Calculated properties

DFT (PBEsol) gives the (11$\bar{2}$0) facet of hexagonal chromium dinitride [#187] (thickness t = 9.4 Å) a surface formation energy of 3.15 J/m^2.